DFT results

orthorhombic Ta3SiC [Cmcm] by r²SCAN+rVV10+SOC => mean atomic volume 14.1 A^3/atom
KAlSeTe [Cc] by HSE06 => mean atomic volume 32.8 A^3/atom